| Formula | Case | Method | Remark | BDE at 0 K [eV] |
|---|---|---|---|---|
| WOF + F channel of gas-phase WOF2 dissociation | - | PBE0-D3(BJ)//ωB97X-D3(BJ) | not checked against measurements | 5.88 |
| MoFCl2 + F channel of gas-phase MoF2Cl2 dissociation | - | PBE0-D3(BJ)//ωB97X-D3(BJ) | not checked against measurements | 4.53 |
| the gas-phase dissociation InClBr2 → InBr2 + Cl | - | CCSD(T)//ωB97X-D3(BJ) | not checked against measurements | 3.64 |
| AlCl3(C2H4)(g) dissociating to AlCl3(g) and C2H4(g) | - | CCSD(T)//ωB97X-D3(BJ) | not checked against measurements | 0.50 |
| Pb + F dissociation channel of the isolated PbF molecule | - | ωB97M-V//ωB97X-D3(BJ) | not checked against measurements; an atom's spin-orbit lowering may be too small | 4.13 |
| the gas-phase dissociation SbClBr2 → SbClBr + Br | - | CCSD(T)//ωB97X-D3(BJ) | not checked against measurements | 2.74 |
| the gas-phase dissociation Sc(SH) → Sc + SH | - | r2SCAN-D4//ωB97X-D3(BJ) | not checked against measurements; a ground state's spin is unsure | 3.60 |
| ScCl(NCO) + Cl channel of gas-phase ScCl2(NCO) dissociation | - | CCSD(T)//ωB97X-D3(BJ) | not checked against measurements | 5.53 |
| gas-phase dissociation SiHMeCl → SiHMe + Cl | - | PBE0-D3(BJ)//ωB97X-D3(BJ) | not checked against measurements | 3.94 |
| ZrCl + F channel of gas-phase ZrFCl dissociation | - | PBE0-D3(BJ)//ωB97X-D3(BJ) | not checked against measurements; a ground state's spin is unsure | 6.65 |
| ZrClBr2 + Cl channel of gas-phase ZrCl2Br2 dissociation | - | PBE0-D3(BJ)//ωB97X-D3(BJ) | not checked against measurements | 4.85 |
| Ti(SiH3)Cl2 + Cl channel of gas-phase Ti(SiH3)Cl3 dissociation | - | CCSD(T)//ωB97X-D3(BJ) | not checked against measurements; some of this molecule's thresholds have a large triples correction | 4.44 |
| gas-phase dissociation Ru(C6H6)(chd) → Ru(chd) + C6H6 | chd: 1,3-cyclohexadiene | B2GP-PLYP-D3(BJ)//ωB97X-D3(BJ) | not checked against measurements | 3.49 |
| gas-phase dissociation GeH2(iBu) → GeH2 + iBu | - | CCSD(T)//ωB97X-D3(BJ) | not checked against measurements | 2.08 |
| ZrO + F channel of gas-phase ZrOF dissociation | - | B2GP-PLYP-D3(BJ)//ωB97X-D3(BJ) | not checked against measurements; a ground state's spin is unsure | 6.31 |
| the gas-phase dissociation RhOCl → RhO + Cl | - | ωB97M-V//ωB97X-D3(BJ) | not checked against measurements | 3.22 |
| CFBrCF + F channel of gas-phase C2F3Br dissociation | parent molecule: bromotrifluoroethylene | r2SCAN-D4//ωB97X-D3(BJ) | not checked against measurements | 5.26 |
| the gas-phase dissociation MoBr2(CO)2 → MoBr(CO)2 + Br | - | r2SCAN-D4//ωB97X-D3(BJ) | not checked against measurements; a ground state's spin is unsure | 3.66 |
| the gas-phase dissociation SbO2(OH) → SbO(OH) + O | - | CCSD(T)//ωB97X-D3(BJ) | not checked against measurements | 2.32 |
| CHF2CFOCH2CF3 + F channel of gas-phase CF3CH2OCF2CHF2 dissociation | parent molecule: 1,1,2,2-tetrafluoroethyl 2,2,2-trifluoroethyl ether | r2SCAN-D4//ωB97X-D3(BJ) | not checked against measurements | 5.09 |
| ReO2F2 + F channel of gas-phase ReO2F3 dissociation | - | ωB97M-V//ωB97X-D3(BJ) | not checked against measurements | 3.99 |
| the gas-phase dissociation SiFClI → SiFCl + I | - | ωB97M-V//ωB97X-D3(BJ) | not checked against measurements | 1.06 |
| SO + Br channel of gas-phase SOBr dissociation | - | ωB97M-V//ωB97X-D3(BJ) | not checked against measurements | 1.73 |
| gas-phase dissociation GeMe3(SiH3) → GeMe3 + SiH3 | - | ωB97M-V//ωB97X-D3(BJ) | not checked against measurements | 3.15 |
| Sc + I dissociation channel of the isolated ScI molecule | - | B2GP-PLYP-D3(BJ)//ωB97X-D3(BJ) | not checked against measurements; includes a large, rough spin-orbit shift; a ground state's spin is unsure | 3.06 |
| RuO + O channel of gas-phase RuO2 dissociation | - | B2GP-PLYP-D3(BJ)//ωB97X-D3(BJ) | not checked against measurements | 5.58 |
| the gas-phase dissociation TaFCl3 → TaCl3 + F | - | ωB97M-V//ωB97X-D3(BJ) | not checked against measurements; a ground state's spin is unsure; spin-contaminated | 5.80 |
| gas-phase dissociation InCl(NMe3) → InCl + NMe3 | - | r2SCAN-D4//ωB97X-D3(BJ) | not checked against measurements | 0.62 |
| the gas-phase dissociation B(tBu)Cl2 → B(tBu)Cl + Cl | - | PBE0-D3(BJ)//ωB97X-D3(BJ) | not checked against measurements | 5.14 |
| HfH2 + O channel of gas-phase Hf(O)H2 dissociation | - | B2GP-PLYP-D3(BJ)//ωB97X-D3(BJ) | not checked against measurements | 8.05 |
| gas-phase dissociation AlMe2Cl → AlMe2 + Cl | - | ωB97M-V//ωB97X-D3(BJ) | not checked against measurements | 5.37 |
| AsH2(CF3)(g) dissociating to AsH2(g) and CF3(g) | - | CCSD(T)//ωB97X-D3(BJ) | not checked against measurements | 2.70 |